{"formula": "AlGaPSb", "sg": "#25", "xc": "rSCAN", "conduction-band effective mass [m0]": 0.16}
{"formula": "ZnHg₂Te₃", "sg": "#5", "case": "+1% biaxial strain in the (001) plane", "xc": "LDA", "remark": "doubtful", "conduction-band effective mass [m0]": 0.23}